DFT results

compound, symmetry, system, functional, resistivity at 300 K [μΩ cm]
orthorhombic ordered Nb0.5Ta0.5B, #26, -, DFT-PBEsol, 11.3
tetragonal ScZr2Al, #119, -, DFT-r2SCAN, 75.2
Al5Ge, Cmmm, -, DFT-r2SCAN, 6.0
tetragonal Ta3Mo5, #123, -, DFT-r2SCAN, 5.3
ZrTiC, Pmmn, -, DFT-PBEsol, 43.6
tetragonal SrMg2Si2, #139, -, DFT-r2SCAN, 45.0
rhombohedral Nb3C2, #160, -, DFT-r2SCAN, 31.9
Lu2N, R-3m, on the lattice of Sc2N, DFT-PBEsol, 18.6